Calculated properties

1. Ru2MnSb (Fm-3m, No. 225), substitutional chromium impurity at the manganese site, 1 out of 8: PBEsol+DMFT largest lasting moment of a d shell in the paramagnet 3.689 μB, largest instantaneous moment of a d shell 3.823 μB